Calculated properties

formula, space group, system, method, remark, result
α-aluminium fluoride, -, C_F, DD-RSH-CAM, -, "nearest-neighbour distance d_NN of C (neighbour: Al), charge 0 1.96 Å; Δr(C) from the lattice site, q = 0 0.19 Å; nearest-neighbour distance d_NN of C (neighbour: Al), charge -1 1.86 Å; Δr(C) from the lattice site, q = -1 0.25 Å; nearest-neighbour distance d_NN of C (neighbour: Al), charge -2 1.90 Å; Δr(C) from the lattice site, q = -2 0.73 Å"
zinc-blende AlAs, F-43m, C on As's site, r2SCAN, -, "nearest-neighbour distance d_NN of C (neighbour: Al), charge -1 2.04 Å; Δr(C) from the lattice site, q = -1 0.01 Å"
YAG (YAG), -, C_O, HSE06, this charge state isn't settled, "nearest-neighbour distance d_NN of C (neighbour: Al), charge -2 1.83 Å; Δr(C) from the lattice site, q = -2 0.10 Å"